First-principles data

Heusler InZrNi₂ (111) (#225), no spin
functional: DFT (r2SCAN)
surface energy γ: 1.92 J/m2

ordered Hf₀.₀₆₂₅Zr₀.₉₃₇₅O₂ (001) (#121)
functional: DFT (r2SCAN)
surface energy γ: 1.41 J/m2

AlPd₅Te (#123)
functional: DFT (r2SCAN)
B0: 142 GPa

Ba2Y2O5 (C2/m), interstitial Li
functional: the study of a defect (r2SCAN, against HSE06's band edges)
E_form (mid-gap Fermi level, growth conditions favoring the defect): -0.69 eV
interstitial formation energy at mid-gap (elemental reference): -1.00 eV

Mg₃Se₂S (#164)
functional: r2SCAN+rVV10
net spin moment: 0.00 μ_B/atom

TaZrSi (#139)
functional: DFT (PBEsol)
B0: 166 GPa

AlMg₃Sr₂ (#194)
functional: r2SCAN+rVV10
elongation of the Wulff shape: 1
flatness of the equilibrium crystal habit: 1.04
surface area fraction of the dominant form on the equilibrium crystal shape: 31 %
mean specific surface energy of the Wulff polyhedron: 0.778 J/m2
energy of formation for a particle 5 nanometres in size: 0.028 eV/atom
sphericity Ψ of the equilibrium particle shape: 0.98

Ag₂SiP₂ (#122)
functional: DFT (r2SCAN)
formation energy per atom: -0.12 eV/atom

Ga₄In₂O₉ (#12)
functional: DFT (r2SCAN)
net spin moment: 0.00 μ_B/atom

Ag₂BaSiS₄ (011) (#23)
functional: DFT (r2SCAN)
surface energy γ: 0.48 J/m2

SnTiS₃ (103) (#62)
functional: r2SCAN+rVV10
surface energy γ: 0.34 J/m2

CaAl₂O₄ (monocalcium aluminate) (#11)
functional: r2SCAN+rVV10
volumetric mass density: 3.66 g/cm^3
E_compound − E_competing phases: -17 meV per atom
cohesion energy: 6.40 eV/atom
lab value: CaAl2O4 (orthorhombic): density = 2.98 g/cm³ (single crystal)

beta-ZnPd (101) (#123)
functional: RPBE
S adsorption energy (RPBE): -0.65 eV

Pt₃Fe₂ (051) (#43)
functional: DFT (r2SCAN)
surface energy γ: 1.84 J/m2

Cd₂HgMgS₄ (#121)
functional: hybrid DFT (HSE06)
formation energy per atom: -0.84 eV/atom

Ga2Te3 (Cc)
functional: r2SCAN+rVV10
minimum swap energy ΔE_swap over pairs of unlike atoms: 2.25 eV

RhNaTe₂ (#164)
functional: r2SCAN+rVV10
volume: 24.7 A^3/atom

FeMnSi (#156)
functional: DFT (r2SCAN)
formation energy per atom: -0.22 eV/atom

AlS (aluminum monosulfide) (#166)
functional: r2SCAN+rVV10
remark: no self-trapped carrier was found
electron self-trapping energy: 0.00 eV

ZrScN₂ (#123)
functional: DFT (r2SCAN)
mean linear thermal expansion coefficient at 300 K within the full quasi-harmonic approximation (r2SCAN): 6.8 ×10⁻⁶ K⁻¹
percentage of the positive CTE contribution offset by negative-Grüneisen modes at 300 K (r2SCAN): 0.00 %

Cu16ScIn7O32 (C2)
functional: r2SCAN+U
maximum local moment m_max: 0.63 μ_B
magnetization: 0.00 T
lowest energy among non-FM spin configurations, referenced to FM: -8 meV per magnetic atom

Sn₄La₃ (#63)
functional: DFT (PBEsol)
G: 33 GPa
Young's modulus of elasticity: 83 GPa

defect chalcopyrite CdGa2Se4 (I-4)
functional: DFT (r2SCAN)
formation energy per atom: -0.75 eV/atom

Zr3Si (P42/n), (210) surface
functional: DFT (PBEsol)
surface energy γ: 2.06 J/m2